DFT results

Task: estimate the r2SCAN result for orthorhombic Ca2PtO4 (Cmmm).
Answer: cell volume per atom 14.5 A^3/atom

Q: What does HSE06 give for stannite Cu2HgSiTe4 (I-42m) (+3% biaxial strain in the (110) plane, other dimensions held)?
A: The calculated direct band gap is 0.636 eV, the ΔE vs. the undeformed cell is 17.42 meV atom⁻¹ and the average of the two in-plane principal stresses (tension taken as positive) is 3.077 GPa.

Task: estimate the r2SCAN result for tetragonal Y3Zn2In (P4/mmm).
Answer: electronic density of states near the Fermi level (within about 0.2 eV) 0.723 states/eV per atom

Q: What does optB86b-vdW give for monoclinic Cd2MnICl5 (Cm)?
A: The largest local magnetic moment (spin contribution) is 4.417 μB.

Q: What does rVV10 give for monoclinic ZrPt2S2Se4 (Cm)?
A: The lowest optical-branch frequency at the BZ center (negative for an imaginary mode) is 41.79 cm⁻¹.

Q: What does HSE06 give for Ca2SnSe4 (Pbam)?
A: The formation energy per atom is -1.38 eV per atom.

Q: What does HSE06 give for monoclinic Zn3CdO2S2 (C2) (+3% biaxial strain in the (001) plane)?
A: The cell volume per atom is 16.9 A^3/atom.

Task: estimate the PBEsol result for HfNi2Si2 (I4/mmm).
Answer: electronic density of states near the Fermi level (within about 0.2 eV) 0.530 states/eV per atom, direction-averaged ωp 5.387 eV, unscreened plasma energy in the basal plane 4.700 eV, unscreened plasma frequency along c 6.547 eV, directionally averaged resistivity–mean free path product 9.656 10⁻¹⁶ Ω m² and in-plane ρλ product 11.72 10⁻¹⁶ Ω m²

Task: estimate the DD-r2SCANH+SOC result for CaLaLiS3 (C2/m) (on the lattice of CaYLiS3).
Answer: calculated direct band gap 2.946 eV

Q: What does vdW-DF-cx give for tetragonal Ta2NbIn (P4/mmm) (on the lattice of Zr2NbIn) (remark: doubtful)?
A: The mean Fermi velocity ⟨vF⟩ is 3.301 10⁵ m/s.

Task: estimate the PBEsol result for orthorhombic Mg2HgO3 (Cmcm).
Answer: Debye temperature from elastic constants 406.0 K

Q: What does PBEsol give for rhombohedral ordered Mg0.8Zn0.2Se (R-3m)?
A: The formation energy per atom is -1.08 eV per atom.